Simulation summary

fluorinated wurtzite ZnO(10-10), with 11.9 F per nm², surface Zn atom (bonded to O and 2 F, and to F of the adsorbate; 0.8 Å below the adsorbate-free surface's top heavy atom) beside reacted F2 (split into 2 × F (on Zn)), coverage 0.75 per nm² by PBEsol ΔSCF on r²SCAN+rVV10 geometries (remark: its lab check passed, but had no case like this; the surface is metastable, as it has a lower form; its calibration, in a metal, may not carry over; other products may be lower) => Zn 2p3/2 binding energy (referenced to the vacuum level of the adsorbate-free surface, calibrated to one measured line) 1028.09 eV